First-principles data

At the rev-vdW-DF2 level, AbbA-BccB-CaaC-stacked 3-layer InSe (bottom-up stacking notation, uppercase anions, clamped-ion calculation in an external out-of-plane field D/ε0 (up is positive), top-minus-bottom vacuum potential difference with the external ramp removed) (remark: not checked against measurements) shows a potential jump in a 2 V/nm applied perpendicular field of 4466.5 mV.
At the r2SCAN+rVV10 level, a 4-layer stack of WS2 in AbA BcB CaC AbA stacking (sites lettered from the bottom, anions in capitals, in an applied vertical field D/ε0, positive upward, atoms held fixed, steps are vacuum above minus below, without the applied field's own drop) (remark: not checked against measurements) shows a potential jump in a 2 V/nm applied perpendicular field of 3920.3 mV.
According to DFT (LDA), a bilayer of WSSe (Se-W-S from the bottom) on WSSe (S-W-Se from the bottom) in AbA BcB stacking (sites lettered from the bottom, anions in capitals, in an applied vertical field D/ε0, positive upward, atoms held fixed, steps are vacuum above minus below, without the applied field's own drop) (remark: not checked against measurements) has a potential jump in a 2 V/nm applied perpendicular field of 2104.0 mV.
According to DFT (LDA), a CuInP2S6-type monolayer of CuInP2Se6 in its polar form (the polar form is taken with its dipole pointing up, in an applied vertical field D/ε0, positive upward, atoms held fixed, steps are vacuum above minus below, without the applied field's own drop) (remark: not checked against measurements) has a potential jump in a 2 V/nm applied perpendicular field of 1423.3 mV.
At the r2SCAN+rVV10 level, a 3-layer stack of WSe2 in AbA CaC AbA stacking (sites lettered from the bottom, anions in capitals, in an applied vertical field D/ε0, positive upward, atoms held fixed, steps are vacuum above minus below, without the applied field's own drop) (remark: not checked against measurements) shows a potential jump in a 2 V/nm applied perpendicular field of 3326.6 mV.
According to r2SCAN+rVV10, a 3-layer stack of BN in Ab Ca Ab stacking (bottom-up stacking notation, uppercase anions, clamped-ion calculation in an external out-of-plane field D/ε0 (up is positive), top-minus-bottom vacuum potential difference with the external ramp removed) (remark: not checked against measurements) has a potential jump in a 2 V/nm applied perpendicular field of 1235.0 mV.
At the r2SCAN+rVV10 level, an α-In2Se3 homobilayer in the AcBbA BcCaB configuration with both tetrahedrally coordinated sides at the interface (bottom-up stacking notation, uppercase anions, clamped-ion calculation in an external out-of-plane field D/ε0 (up is positive), top-minus-bottom vacuum potential difference with the external ramp removed) (remark: not checked against measurements) shows a potential jump in a 2 V/nm applied perpendicular field of 3364.5 mV.
At the r2SCAN+rVV10 level, AbA BcB-stacked Janus bilayer MoSSe (Se-Mo-S/S-Mo-Se) (bottom-up stacking notation, uppercase anions, clamped-ion calculation in an external out-of-plane field D/ε0 (up is positive), top-minus-bottom vacuum potential difference with the external ramp removed) (remark: not checked against measurements) shows a potential jump in a 2 V/nm applied perpendicular field of 2074.1 mV.
According to DFT (LDA), 3-layer MoSe2 with AbA CaC AbA stacking (bottom-up stacking notation, uppercase anions, clamped-ion calculation in an external out-of-plane field D/ε0 (up is positive), top-minus-bottom vacuum potential difference with the external ramp removed) (remark: not checked against measurements) has a potential jump in a 2 V/nm applied perpendicular field of 3385.5 mV.
At the DFT (LDA) level, a 3-layer stack of H-MoTe2 in AbA BcB AbA stacking (bottom-up stacking notation, uppercase anions, clamped-ion calculation in an external out-of-plane field D/ε0 (up is positive), top-minus-bottom vacuum potential difference with the external ramp removed) (remark: not checked against measurements) shows a potential jump in a 2 V/nm applied perpendicular field of 3798.0 mV.
According to DFT (LDA), an antiparallel bilayer of WS2 on MoS2 in AbA BaB stacking (sites lettered from the bottom, anions in capitals, strained to a common lattice, in an applied vertical field D/ε0, positive upward, atoms held fixed, steps are vacuum above minus below, without the applied field's own drop) (remark: not checked against measurements) has a potential jump in a 2 V/nm applied perpendicular field of 2109.8 mV.
According to rev-vdW-DF2, antiparallel bilayer PtS2 with AbC AcB stacking (bottom-up stacking notation, uppercase anions, clamped-ion calculation in an external out-of-plane field D/ε0 (up is positive), top-minus-bottom vacuum potential difference with the external ramp removed) (remark: not checked against measurements) has a potential jump in a 2 V/nm applied perpendicular field of 1959.1 mV.